Simulation summary

formula	symmetry	theory	result
NpCaLi₂Cl₈	P1̄, no. 2	r2SCAN+U	mean Bader charge (Li) 0.91 e; mean Bader charge (Ca) 1.62 e; mean Bader charge (Np) 2.37 e; mean Bader charge (Cl) -0.72 e
RbErS2	R-3m	r2SCAN+rVV10	mean Bader charge (Rb) 0.80 e; mean Bader charge (Er) 1.98 e; mean Bader charge (S) -1.39 e